First-principles data

A (010) slab of ZnRh$_2$Y$_2$ (space group C2/c, no. 15) (film thickness 5.3 Å) was studied in DFT-HSE06 (remark: doubtful: it includes the strain energy of another functional's geometry), where its surface formation energy equals 1.3 J m⁻².